Formula, Space group, System, Functional, Remark, Result
MgScZnGa, Pmmm, -, HSE06, without LO-TO splitting, ω_max(Γ) 280 cm-1
Cd4Zn3S7, R3m, -, Stillinger-Weber (force field), -, atomic volume 22.5 A^3/atom
Ni2CuSi, I4/mmm, -, r²SCAN, -, "D_calc 8.092 g/cm3; average nearest-neighbor distance 2.438 Å; lattice parameter a 3.630 Å; c-axis lattice parameter 6.511 Å; ⟨d_NN⟩ (Si site, 12-fold coordination) 2.481 Å"
Hf2ZrTiSi2, Fmm2, -, PBEsol, -, heat of formation -0.76 eV/atom
BaFe2Se4, I4/m, -, r²SCAN, not the ground state, magnetization M 0.86 μB per atom
Hg5Se3Te2, R3m, -, MACE-MPA-0 (machine-learned potential), -, Hill-averaged shear modulus G_H 14.02 GPa; E_Hill 37.48 GPa; C11 62.69 GPa; C12 29.20 GPa; C13 24.10 GPa; C33 65.02 GPa
FrLuSe2, R-3m, "(10-10) biaxial strain, ε = +1.6%", r²SCAN, -, calculated energy gap 2.08 eV
ZrTi2Ag, P4/mmm, -, LDA, -, atomic volume 17.4 A^3/atom
InAlPAs, P3m1, at 3 GPa, r²SCAN, -, "min. optical phonon freq. at Γ (imag. as negative) 60.87 cm-1; lattice thermal conductivity at 300 K, averaged over x, y and z 36.56 W m⁻¹ K⁻¹; lattice contribution to the thermal conductivity normal to the c axis at 300 K 38.37 W m⁻¹ K⁻¹; κ_ph ∥ c at 300 K 32.93 W m⁻¹ K⁻¹; orientation-averaged phonon thermal conductivity at 300 K for isotopically pure material 36.66 W m⁻¹ K⁻¹"
CdSe, Fm-3m, -, PBEsol, -, N(E) within ~0.4 eV of E_F 0.307 states/eV per atom
ZrRuC, P-62m, -, PBEsol+DMFT, -, calculated energy gap 0.00 eV
KCdCl2Br, P4/mmm, -, PBEsol, -, average electronic part of the relative permittivity 3.552; long-wavelength refractive index n_∞ averaged over polarisation directions 1.885; extraordinary minus ordinary refractive index 0.070
In2AlP2As, P-3m1, -, r²SCAN, -, heat of formation -0.18 eV/atom
GaBNAs, P-6m2, -, r2SCAN+D3(BJ), doubtful: two programs disagree under rev-vdW-DF2, c-axis lattice parameter 6.910 Å
Ge2N2O, Cmc2_1, -2% uniaxial strain parallel to [010], PBEsol, -, calculated E_g^dir 2.942 eV
alpha-elemental tin, Fd-3m, -3% uniaxial strain parallel to [110], SCAN, -, N(E) within ~0.2 eV of E_F 0.082 states/eV per atom